Computed values

Formula, Functional, Remark, E_a from the adsorbed reactant [eV], TS energy vs. gas-phase reactant [eV]
reaction Al(CH3CH(CH2)CH3)2Cl* → Al(CH3CH(CH2)CH3)2* + Cl* on Al/Cu-terminated θ-CuAl2(101), optB88-vdW//rev-vdW-DF2, the same calculation in rev-vdW-DF2 missed its lab check, 0.06, -1.60